Computed values

H2O2 adsorbate on the (101) surface of α-cristobalite SiO2 with a single silanol coverage of 4.9 per nm², intact molecule, surface coverage 0.61 nm^-2 | ωB97M-V//r²SCAN+rVV10 (remark: the same calculation in r2SCAN+rVV10 missed its lab check) | binding energy to the surface (negative if bound) -0.67 eV